When ZrAl₂CaO₆ (space group R32) is calculated with GGA-PBE, the formation energy per atom is -3.01 eV atom⁻¹.